DFT results

- AlSrSi (space group No. 109): r2SCAN volume 24 Å³ per atom
- Ge3Si2 (space group No. 166), biaxial ε∥ = +1.5%, (0001) plane: CAM-B3LYP volume 22 Å³ per atom